DFT results

| compound | symmetry | case | method | remark | Bader charge of the Pt atom in charge state +1 [e] |
|---|---|---|---|---|---|
| Zn₃MgSe₄ | P4̄3m, #215 | platinum dopant on a zinc site (Pt_Zn), chemically ordered alloy | r2SCAN | this charge state isn't settled | 0.19 |